DFT results

We ran HSE06 on a Zn-for-Ge substitution (ZnGe) in ordered Ge0.25Si0.75 (P-4m2, no. 115) (an ordered alloy) and found that its distance from the Zn atom to its nearest neighbour, Si (charge 0) is 2.34 Å, its displacement of the Zn atom from the lattice site (charge 0) is 0.09 Å, its distance from the Zn atom to its nearest neighbour, Si (charge -1) is 2.35 Å, its displacement of the Zn atom from the lattice site (charge -1) is 0.04 Å, its distance from the Zn atom to its nearest neighbour, Si (charge -2) is 2.35 Å and its displacement of the Zn atom from the lattice site (charge -2) is 0.01 Å. When the Zn interstitial (Zn(i)) in zinc-blende Ge0.5Si0.5 is calculated with HSE06, the distance from the Zn atom to its nearest neighbour, Si (charge +2) is 2.50 Å and the distance from the Zn atom to its nearest neighbour, Si (charge +1) is 2.48 Å.